crystal	space group	system	functional	result	expt.
MgCdZnO3	P3m1, No. 156	neutral interstitial Li atom (Li_i), 36-atom supercell, referenced to the pure elements	DFT (PBEsol)	defect formation enthalpy ΔHf -1.25 eV	-
Bi2SeTe2	R3m, No. 160	freestanding sheet, 3L	HSE06@PBE	calculated lowest direct bandgap 0.606 eV	Bi2SeTe2 (R-3m): band gap 0.3 eV (n-type)